{"formula": "Ag₃Al₂Au₃", "sg": "P6̄2m, #189", "xc": "DFT (LDA)", "electronic density of states near the Fermi level (within about 0.4 eV) [states/eV per atom]": 0.220}
{"formula": "Co₇Ga", "sg": "Fm3̄m, #225", "case": "germanium incorporated on the gallium sublattice (Ge_Ga), 1/4 substitution", "xc": "r²SCAN+rVV10", "electronic density of states near the Fermi level (within about 0.4 eV) [states/eV per atom]": 0.766, "spin polarization near the Fermi level [%]": -62.12, "highest spin moment of any atom [μ_B]": 1.903}
{"formula": "In₂PtY₆", "sg": "P6̄2m, #189", "case": "neutral interstitial platinum (Ptᵢ), supercell size: 27 atoms", "xc": "DFT-HSE06", "electronic density of states near the Fermi level (within about 0.4 eV) [states/eV per atom]": 0.812}
{"formula": "CuMgSb", "sg": "Cmc2₁, #36", "case": "bismuth incorporated on the antimony sublattice (Bi_Sb), 1/8 substitution", "xc": "HISS", "electronic density of states near the Fermi level (within about 0.4 eV) [states/eV per atom]": 0.067}
{"formula": "TaCrGa", "sg": "C2/m", "case": "Mn substituting for Cr, 1 in 12", "xc": "DFT-HSE06", "electronic density of states near the Fermi level (within about 0.4 eV) [states/eV per atom]": 0.421}
{"formula": "HfPt₃Se₆Te₂", "sg": "P3m1, #156", "xc": "HISS", "electronic density of states near the Fermi level (within about 0.4 eV) [states/eV per atom]": 0.129}
{"formula": "InMg₂Pd₉", "sg": "P4/mmm, #123", "case": "tin incorporated on the indium sublattice (Sn_In), 1/4 substitution", "xc": "rMS-RPBEl", "electronic density of states near the Fermi level (within about 0.4 eV) [states/eV per atom]": 0.829}
{"formula": "B₂C₂Y", "sg": "P4/mbm, #127", "case": "neutral boron vacancy (V_B), supercell size: 40 atoms", "xc": "DFT-r2SCAN", "electronic density of states near the Fermi level (within about 0.4 eV) [states/eV per atom]": 0.131}
{"formula": "Ir₂LaMg₄", "sg": "P4₂/mnm, #136", "xc": "DFT-PBEsol", "electronic density of states near the Fermi level (within about 0.4 eV) [states/eV per atom]": 0.396, "GH [GPa]": 30.73, "Young's modulus E in the Hill approximation [GPa]": 81.59, "elastic tensor component C11 [GPa]": 107.0, "elastic tensor component C12 [GPa]": 47.32, "elastic tensor component C13 [GPa]": 76.32}
{"formula": "Al₂N₂TaTi₃", "sg": "P3m1, #156", "case": "neutral aluminum vacancy (V_Al) (next to 6 Al and 6 Ti), supercell size: 32 atoms", "xc": "HSE12", "electronic density of states near the Fermi level (within about 0.4 eV) [states/eV per atom]": 0.337}
{"formula": "Cu₅OSe₂", "sg": "P2₁/m, #11", "case": "phosphorus incorporated on the selenium sublattice (P_Se), 1/8 substitution", "xc": "SG4", "electronic density of states near the Fermi level (within about 0.4 eV) [states/eV per atom]": 0.377}
{"formula": "Cu₂S₂Se₂V", "sg": "Cmm2, #35", "xc": "DFT-r2SCAN", "electronic density of states near the Fermi level (within about 0.4 eV) [states/eV per atom]": 0.637}
{"formula": "AuCa₂Ge₂", "sg": "C2/m, #12", "case": "titanium incorporated on the calcium sublattice (Ti_Ca) (11-fold site), 1/12 substitution", "xc": "DFT-r2SCAN", "electronic density of states near the Fermi level (within about 0.4 eV) [states/eV per atom]": 0.294}
{"formula": "Pd8PtTe6", "sg": "P1", "case": "far pair", "xc": "DFT-PBEsol", "electronic density of states near the Fermi level (within about 0.4 eV) [states/eV per atom]": 0.531, "energy of the pair relative to the two isolated defects [eV]": 0.084}
{"formula": "triiron aluminide", "sg": "P4/mmm, #123", "case": "ruthenium incorporated on the iron sublattice (Ru_Fe) (next to 2 Al and 12 Fe), 1/24 substitution", "xc": "DFT (LDA)", "electronic density of states near the Fermi level (within about 0.4 eV) [states/eV per atom]": 1.115, "spin polarization near the Fermi level [%]": -18.28, "total spin moment ms of the cell [μ_B]": 48.49, "highest spin moment of any atom [μ_B]": 2.430}
{"formula": "GeSi6C", "sg": "Pmm2", "xc": "DFT (LDA)", "electronic density of states near the Fermi level (within about 0.4 eV) [states/eV per atom]": 0.073}
{"formula": "titanium monoxide", "sg": "P6̄2m, #189", "case": "nickel incorporated on the titanium sublattice (Ni_Ti) (6-fold site), 1/18 substitution", "xc": "DFT-PBEsol", "electronic density of states near the Fermi level (within about 0.4 eV) [states/eV per atom]": 0.256, "spin polarization near the Fermi level [%]": -14.38, "total spin moment ms of the cell [μ_B]": 0.867, "highest spin moment of any atom [μ_B]": 0.662}
{"formula": "SrCoNiP2", "sg": "I-4m2", "case": "neutral P-on-Ni antisite, 25-atom cell", "xc": "DFT-HSE06", "electronic density of states near the Fermi level (within about 0.4 eV) [states/eV per atom]": 0.314, "spin polarization near the Fermi level [%]": 10.16, "total spin moment ms of the cell [μ_B]": 8.004, "highest spin moment of any atom [μ_B]": 1.480}
{"formula": "Mo3ReS6Te2", "sg": "Pmm2", "case": "neutral S vacancy (site 3 of 3), 24-atom cell", "xc": "rVV10", "electronic density of states near the Fermi level (within about 0.4 eV) [states/eV per atom]": 0.363}
{"formula": "Cu₄PtTa", "sg": "F4̄3m, #216", "case": "palladium incorporated on the copper sublattice (Pd_Cu), 1/16 substitution", "xc": "r²SCAN+rVV10", "electronic density of states near the Fermi level (within about 0.4 eV) [states/eV per atom]": 0.439}
{"formula": "WMo3C2", "sg": "P2", "case": "neutral Mo vacancy (site 1 of 3), 24-atom cell", "xc": "DFT-HSE06", "electronic density of states near the Fermi level (within about 0.4 eV) [states/eV per atom]": 0.401}
{"formula": "AuNb₂Ta₃", "sg": "P4/mmm, #123", "case": "neutral gold vacancy (V_Au), supercell size: 24 atoms", "xc": "DFT-r2SCAN", "electronic density of states near the Fermi level (within about 0.4 eV) [states/eV per atom]": 0.949}
{"formula": "OSn₂Ti₆", "sg": "P3̄m1, #164", "case": "neutral interstitial tin (Snᵢ), supercell size: 27 atoms", "xc": "DFT (LDA)", "electronic density of states near the Fermi level (within about 0.4 eV) [states/eV per atom]": 0.910}
{"formula": "BiSb₅Te₈", "sg": "Immm, #71", "xc": "DFT-r2SCAN", "electronic density of states near the Fermi level (within about 0.4 eV) [states/eV per atom]": 0.363, "excess enthalpy over a mechanical mixture of Cmmm Bi₃Te₄ and Cmmm Sb₃Te₄ [meV atom⁻¹]": -4.783}